Calculated properties

When rubidium erbium zinc selenide (RbErZnSe3) (space group Cmcm, orthorhombic) (temperature: 300, mass of: Rb, mass: 7.0) is calculated with Boltzmann equation in the hybrid HSE06, with Rb's mass set to 7, the average lattice thermal conductivity at 300 K from the Boltzmann transport equation (HSE06, mass of one element changed) is 2.05 W/(m K), the κ_L along the highest-κ_L direction with one element's mass modified (BTE, HSE06, 300 K) is 3.35 W/(m K), the lowest directional κ_L at 300 K from the HSE06 phonon Boltzmann transport equation with one element's mass modified is 0.46 W/(m K), the κ_L,max/κ_L,min at 300 K (HSE06 phonon BTE, mass of one element altered) is 7.21, the directionally averaged lattice thermal conductivity of the isotopically pure crystal at 300 K from the Boltzmann transport equation using HSE06, with an altered atomic mass for one element is 2.07 W/(m K) and the mean relative phonon linewidth at 300 K (BTE, HSE06, one element's mass changed) is 3.67 %.
We ran Boltzmann equation in the hybrid HSE06, with Al's mass set to 69.7 on Al2GeTe (space group I-42d, tetragonal) (temperature: 300, mass of: Al, mass: 69.7) and found that its average lattice thermal conductivity at 300 K from the Boltzmann transport equation (HSE06, mass of one element changed) is 13.51 W/(m K), its κ_L along the highest-κ_L direction with one element's mass modified (BTE, HSE06, 300 K) is 13.63 W/(m K), its lowest directional κ_L at 300 K from the HSE06 phonon Boltzmann transport equation with one element's mass modified is 13.27 W/(m K), its κ_L,max/κ_L,min at 300 K (HSE06 phonon BTE, mass of one element altered) is 1.03, its directionally averaged lattice thermal conductivity of the isotopically pure crystal at 300 K from the Boltzmann transport equation using HSE06, with an altered atomic mass for one element is 13.86 W/(m K) and its mean relative phonon linewidth at 300 K (BTE, HSE06, one element's mass changed) is 0.80 %.
When BaGaBO3F2 (space group P63/m, hexagonal) (temperature: 300, mass of: Ba, mass: 23.0) is calculated with Boltzmann equation in the hybrid HSE06, with Ba's mass set to 23, the average lattice thermal conductivity at 300 K from the Boltzmann transport equation (HSE06, mass of one element changed) is 2.17 W/(m K), the κ_L along the highest-κ_L direction with one element's mass modified (BTE, HSE06, 300 K) is 2.21 W/(m K), the lowest directional κ_L at 300 K from the HSE06 phonon Boltzmann transport equation with one element's mass modified is 2.10 W/(m K), the κ_L,max/κ_L,min at 300 K (HSE06 phonon BTE, mass of one element altered) is 1.05, the directionally averaged lattice thermal conductivity of the isotopically pure crystal at 300 K from the Boltzmann transport equation using HSE06, with an altered atomic mass for one element is 2.19 W/(m K) and the mean relative phonon linewidth at 300 K (BTE, HSE06, one element's mass changed) is 4.47 %.
We ran Boltzmann equation in the hybrid HSE06, with Ga's mass set to 114.8 on Mg2GaSbN4 (space group Pmn21) (temperature: 300, mass of: Ga, mass: 114.8) and found that its average lattice thermal conductivity at 300 K from the Boltzmann transport equation (HSE06, mass of one element changed) is 63.54 W/(m K), its κ_L along the highest-κ_L direction with one element's mass modified (BTE, HSE06, 300 K) is 80.80 W/(m K), its lowest directional κ_L at 300 K from the HSE06 phonon Boltzmann transport equation with one element's mass modified is 48.20 W/(m K), its κ_L,max/κ_L,min at 300 K (HSE06 phonon BTE, mass of one element altered) is 1.68, its directionally averaged lattice thermal conductivity of the isotopically pure crystal at 300 K from the Boltzmann transport equation using HSE06, with an altered atomic mass for one element is 67.69 W/(m K) and its mean relative phonon linewidth at 300 K (BTE, HSE06, one element's mass changed) is 0.42 %.